We ran r2SCAN on hexagonal Co3LaSiB (P6/mmm, #191) and found that its maximum local spin magnetic moment μ_spin within a sphere is 0.31 μB.
We ran r2SCAN on orthorhombic IrTi2CaO8 (Cmmm, #65) and found that its maximum local spin magnetic moment μ_spin within a sphere is 0.89 μB.
We ran r2SCAN on rhombohedral CrAuS2 (R-3m, #166) and found that its maximum local spin magnetic moment μ_spin within a sphere is 2.74 μB.
When Y2TiTe4 (C2/m) is calculated with r2SCAN+rVV10, the maximum local spin magnetic moment μ_spin within a sphere is 1.39 μB.